* AlCu (R-3m): PET-OMAD-S (machine-learned potential) formation energy -0.14 eV/atom [observed: AlCu (C2/m): formation enthalpy = -9.8 kcal/mol (298 K)]
* WSeTe (P-3m1), P-3m1 order with 0% unlike pairs: r2SCAN meta-GGA (remark: doubtful: it includes the strain energy of another functional's geometry) ΔE relative to the P-6m2 ordered structure (0% unlike pairs) 0.180 meV atom⁻¹